Calculated properties

Formula & Case & Functional & Remark & Energy to desorb the etch product [eV] \\
\hline
fluorinated α-Al2O3(0001), with 15.3 F per nm² & reaction Al(HCOO)2* + F* → Al vacancy + AlF(HCOO)2(g) at a top Al atom (originally bonded to 3 O and 3 F), 1.37 nm² cell & ωB97M-V//r2SCAN+rVV10 & not checked against measurements & 3.32 \\
m-HfO₂(1̄11) chlorinated to 9.2 Cl per nm² & reaction Hf(hfac)4* → Hf vacancy + Hf(hfac)4(g) at a top Hf atom (originally bonded to 4 O and 3 Cl), 1.31 nm² supercell & ωB97M-V//r2SCAN+rVV10 & not checked against measurements; crowded by its periodic images; includes the strain of a crowded layer; may include a rearrangement of the surface & 1.82 \\
α-AlF₃(011̄2) with one extra AlF₃ formula unit & reaction AlCl2* + F* → AlFCl2(g) at the added Al atom (originally bonded to 5 F), 1.92 nm² supercell & HSE06-D3(BJ)//r2SCAN+rVV10 & not checked against measurements; a state may be metastable & 2.91 \\
(100) facet of HfF₄ & reaction HfCl4* → Hf vacancy + HfCl4(g) at a top Hf atom (originally bonded to 6 F), 1.52 nm² supercell & HSE06-D3(BJ)//r2SCAN+rVV10 & not checked against measurements; a state may be metastable & 2.12 \\